{"compound": "Ag2SnSeTe2", "space_group": "Cmc21", "method": "PET-MAD-S 1.6 (machine-learned potential)", "volume [Å³ per atom]": 31.7}